First-principles data

Calculations on monoclinic vanadium tantalum germanide VTaGe$_{4}$ (C2/m, no. 12) (at 10 GPa) with PET-MAD-S 1.6 (machine-learned potential) (remark: without LO-TO splitting) yield a highest optical phonon frequency at Γ of 295 cm-1. With DFT (PBEsol), we obtain for monoclinic ordered Ba$_{2}$CuSb$_{1.5}$P$_{0.5}$ (Cm, no. 8) (remark: without LO-TO splitting) a highest optical phonon frequency at Γ of 281 cm-1.